compound; method; remark; log10 doping limit (cm⁻³)
10^19.7 cm⁻³ Ga-doped germanium grown at a temperature of 900 °C; VASP (PBEsol); in holes, at the solubility limit; 20.96
Nb-doped WS2 (10^20.7 cm⁻³) grown at 1100 °C with an anion share of 0.95; VASP (PBEsol); in holes, at the solubility limit; 20.94
Zn-doped GaSb (10^17.5 cm⁻³) grown at 425 °C with an anion share of 0; VASP (PBEsol); in holes, at the solubility limit; 20.32
Be-doped BAs (10^19 cm⁻³) grown at 880 °C with an anion share of 1; VASP (PBEsol with hybrid band edges); in holes, at the solubility limit; 19.17
GaAs grown in a hydrogen ambient (10^−1 bar, 1000 °C, anion share 0.57) with Be at a doping level of 10^18.55 cm⁻³ and given a post-growth anneal at 550 °C; our DFT code (r²SCAN); in holes, at the solubility limit; 20.85